DFT results

crystal & system & method & remark & oxygen-17 quadrupolar coupling C_Q [MHz] \\
\hline
low-density a-InGaZnO₄ (ρ = 4.75 g/cm³) & O atom (bonded to 1 In, 1 Ga and 1 Zn; 2.58 Å from the defect) at an O vacancy holding one H (charge +1; as H on metal; the missing O was bonded to 2 In and 1 Ga; nearest metals Ga at 1.8 Å, In at 2.3 Å, In at 2.4 Å, Ga at 3.3 Å and Zn at 3.4 Å) & LAK on r²SCAN geometries & such values missed their lab check; a learned potential made the glass & 4.94 \\